First-principles data

We ran ωB97M-V//ωB97X-D3(BJ) on the gas-phase dissociative ionization e⁻ + TaF4(OH) → TaF4 + OH⁺ + 2 e⁻ (remark: not checked against measurements) and found that its 0 K thermochemical limit for the reaction is 17.95 eV.
We ran ωB97M-V//ωB97X-D3(BJ) on the gas-phase dissociative electron attachment e⁻ + C2F5CH=CH2 → C2F5⁻ + C2H3 (parent molecule: 3,3,4,4,4-pentafluoro-1-butene) (remark: not checked against measurements) and found that its 0 K thermochemical limit for the reaction is 2.63 eV.
When the gas-phase dissociative electron attachment e⁻ + Mo(NtBu)Me → Mo(NtBu)⁻ + CH3 is calculated with PBE0-D3(BJ)//ωB97X-D3(BJ) (remark: not checked against measurements), the 0 K thermochemical limit for the reaction is 2.23 eV.
When the gas-phase ion-pair formation e⁻ + n-C4F9 → CF3CF2CF2CF⁺ (rearranged) + F⁻ + e⁻ (parent molecule: nonafluorobutyl radical) is calculated with r2SCAN-D4//ωB97X-D3(BJ) (remark: not checked against measurements), the 0 K thermochemical limit for the reaction is 10.74 eV.
We ran r2SCAN-D4//ωB97X-D3(BJ) on dissociative ionization of gaseous Y(OH)2 by electron impact to give Y(OH) + OH⁺ + 2 e⁻ (remark: not checked against measurements) and found that its 0 K thermochemical limit for the reaction is 18.25 eV.
When the gas-phase dissociative ionization e⁻ + ZnCl(NEt2) → Zn(NEt2) + Cl⁺ + 2 e⁻ is calculated with ωB97M-V//ωB97X-D3(BJ) (remark: not checked against measurements), the 0 K thermochemical limit for the reaction is 17.68 eV.
When the gas-phase dissociative electron attachment e⁻ + Hf(NEtMe) → Hf + NEtMe⁻ is calculated with r2SCAN-D4//ωB97X-D3(BJ) (remark: not checked against measurements; an atom's spin-orbit lowering may be too small), the 0 K thermochemical limit for the reaction is 3.31 eV.
We ran r2SCAN-D4//ωB97X-D3(BJ) on the gas-phase dissociative ionization e⁻ + TaCl4(NHtBu) → TaCl4⁺ + NHtBu + 2 e⁻ (remark: not checked against measurements) and found that its 0 K thermochemical limit for the reaction is 10.39 eV.
We ran r2SCAN-D4//ωB97X-D3(BJ) on the gas-phase dissociative ionization e⁻ + C2F3 → CF2C⁺ + F + 2 e⁻ (parent molecule: trifluorovinyl radical) (remark: not checked against measurements) and found that its 0 K thermochemical limit for the reaction is 15.50 eV.
When the gas-phase ion-pair formation e⁻ + EtCOOH → C2H5⁺ + HOCO⁻ + e⁻ (parent molecule: propionic acid) is calculated with B2GP-PLYP-D3(BJ)//ωB97X-D3(BJ) (remark: not checked against measurements), the 0 K thermochemical limit for the reaction is 10.61 eV.
When the gas-phase dissociative ionization e⁻ + BMe(OtBu) → BMe + OtBu⁺ (rearranged) + 2 e⁻ is calculated with CCSD(T)//ωB97X-D3(BJ) (remark: not checked against measurements), the 0 K thermochemical limit for the reaction is 10.60 eV.
When the gas-phase ion-pair dissociation e⁻ + CF3NO → CF3N⁺ (rearranged) + O⁻ + e⁻ (parent molecule: trifluoronitrosomethane) is calculated with CCSD(T)//ωB97X-D3(BJ) (remark: not checked against measurements), the 0 K thermochemical limit for the reaction is 14.98 eV.
When dissociative electron ionisation of an isolated CrH2 molecule giving neutral CrH, H⁺ and 2 outgoing electrons is calculated with B2GP-PLYP-D3(BJ)//ωB97X-D3(BJ) (remark: not checked against measurements), the 0 K thermochemical limit for the reaction is 15.52 eV.
When e + YCl3(OH2) → Cl + YCl2(OH2)+ + 2e (dissociative ionization, gas phase) is calculated with r2SCAN-D4//ωB97X-D3(BJ) (remark: not checked against measurements), the 0 K thermochemical limit for the reaction is 11.23 eV.
We ran B2GP-PLYP-D3(BJ)//ωB97X-D3(BJ) on the gas-phase dissociative electron attachment e⁻ + HfH(vinyl)3 → Hf(vinyl)3⁻ + H (remark: not checked against measurements) and found that its 0 K thermochemical limit for the reaction is 2.88 eV.
When ion-pair production in the gas phase (e + MnCl3 → MnCl2⁺ + Cl⁻ + e) is calculated with PBE0-D3(BJ)//ωB97X-D3(BJ) (remark: not checked against measurements), the 0 K thermochemical limit for the reaction is 8.81 eV.